Calculated properties

| crystal | symmetry | functional | result |
|---|---|---|---|
| KUSiO5(OH) | P21, monoclinic | r2SCAN | number of electrons in occupied 3p states per K atom 6.0; occupied K 3p band center relative to the valence band maximum -11.31 eV; number of electrons in occupied 6d states per U atom 1.7; occupied U 6d band center relative to the valence band maximum -3.20 eV; number of electrons in occupied 5f states per U atom 2.5; occupied U 5f band center relative to the valence band maximum -1.68 eV |
| ScNiCu | Cmcm, orthorhombic | r2SCAN | C44 36.9 GPa; C55 72.3 GPa; C66 44.9 GPa |